First-principles data

AuGaSSe, 2D sheet by PBE+D4 → near-Fermi-level density of states (DOS, window half-width ≈ 0.2 eV) 0.655 states/eV per atom
WMoCo6 [P-6m2], +2% uniaxial strain along [11-20] by TPSS → near-Fermi-level density of states (DOS, window half-width ≈ 0.2 eV) 0.647 states/eV per atom, spin polarisation of the electronic states near the Fermi level -20.01 %, largest atomic spin magnetic moment 0.424 μB
trigonal NbTiSe2Te2 [P3m1] by r2SCAN+rVV10 → near-Fermi-level density of states (DOS, window half-width ≈ 0.2 eV) 0.563 states/eV per atom
trigonal LiInB2Si2 [P-3m1], at 3 GPa by DFT (PBE) → near-Fermi-level density of states (DOS, window half-width ≈ 0.2 eV) 0.225 states/eV per atom
hexagonal Cr2SbTe [P-6m2] by DFT (PBEsol) → near-Fermi-level density of states (DOS, window half-width ≈ 0.2 eV) 0.627 states/eV per atom, Fermi-surface average of v_F 3.900 10⁵ m/s, spin polarisation of the electronic states near the Fermi level 27.11 %, largest atomic spin magnetic moment 2.888 μB
rhombohedral Ag2BiPO6 [R3] by DFT (LDA) (remark: doubtful) → near-Fermi-level density of states (DOS, window half-width ≈ 0.2 eV) 0.202 states/eV per atom
In4S3Te3 [C2/m], +2% biaxial strain in the (100) plane by r2SCAN+rVV10 (remark: doubtful) → near-Fermi-level density of states (DOS, window half-width ≈ 0.2 eV) 0.107 states/eV per atom
orthorhombic RuMn [Cmmm] by DFT (PBE) (remark: not the ground state) → near-Fermi-level density of states (DOS, window half-width ≈ 0.2 eV) 1.332 states/eV per atom, Fermi-surface average of v_F 3.440 10⁵ m/s, spin polarisation of the electronic states near the Fermi level 41.05 %, largest atomic spin magnetic moment 2.907 μB
NbHfSi2 [Pmmn] by revPBE → near-Fermi-level density of states (DOS, window half-width ≈ 0.2 eV) 0.415 states/eV per atom
TiW2TaSi4 [Pmm2] by DFT (r2SCAN) → near-Fermi-level density of states (DOS, window half-width ≈ 0.2 eV) 0.403 states/eV per atom
cubic AgCuPdSb [F-43m], on the lattice of AgCuPdAl by DFT (PBEsol) → near-Fermi-level density of states (DOS, window half-width ≈ 0.2 eV) 0.234 states/eV per atom, Fermi-surface average of v_F 9.988 10⁵ m/s
FeCrSiGe [P21] by DFT (r2SCAN) → near-Fermi-level density of states (DOS, window half-width ≈ 0.2 eV) 0.646 states/eV per atom, spin polarisation of the electronic states near the Fermi level 29.66 %, largest atomic spin magnetic moment 1.880 μB